DFT results

freestanding (100)-oriented ZrO₂ thin film 7 cation layers thick, cut from the ferroelectric orthorhombic Pca2_1 phase, polar axis c, bare by HSE06 on r2SCAN+rVV10 geometries (remark: not checked against measurements; the k-mesh can miss a band edge) → bulk-referenced electron affinity (average of the two surfaces) 3.04 eV
free-standing Hf₀.₅Zr₀.₅O₂ slab (parent phase: monoclinic P21/c, orientation: (111), cation layers: 5), Hf and Zr in alternate planes, with 1 × (O added as a peroxide) on each face per 49 Å² cell by r2SCAN+rVV10 (remark: not checked against measurements; the k-mesh can miss a band edge) → EA (bulk band edge, higher-vacuum-level surface) 3.29 eV, electron affinity measured from the bulk EC to the lower of the two surface vacuum levels 3.21 eV
a free-standing (100) film of 8 cation layers cut from tetragonal (P42/nmc) HfO2, indexed on a 3.6 × 3.6 × 5.2 Å cell, with 1 HCl taken up on each face per 37 Å² cell by one-shot HSE06 on r2SCAN+rVV10 orbitals and geometries (remark: not checked against measurements; sensitive to the arrangement of H; the k-mesh can miss a band edge) → bulk-referenced electron affinity (average of the two surfaces) 2.52 eV